Computed values

Ti2N in P42/mnm, S migration by the interstitial mechanism, at rest S takes a site of N and pushes that atom out, at the highest saddle for diffusion in three dimensions, S next to 6 Ti and 1 N, host N displaced off the lattice sites
functional: r²SCAN
vibrational energy ħω of S in the fixed host (lowest of three modes): 38 meV
vibrational energy ħω of S in the fixed host (middle of three modes): 43 meV
vibrational energy ħω of S in the fixed host (highest of three modes): 66 meV

non-crystalline In-Ga oxide of metal composition In:Ga = 2:1, H atom (of a hydroxyl; nearest O at 0.979 and 2.02 Å; its O has In at 2.18 Å (which has 6 O), Ga at 2.24 Å (6 O), In at 2.25 Å (6 O)) at interstitial H (charge +1; as a hydroxyl; nearest metals Ga at 2.6 Å, In at 2.7 Å, In at 2.8 Å, In at 2.8 Å and Ga at 3.1 Å)
functional: HSE06 on r2SCAN geometries
remark: such values missed their lab check, which had only other elements; a learned potential made the glass
quadrupole coupling C_Q of ²H: 0.254 MHz
field-gradient asymmetry η: 0.03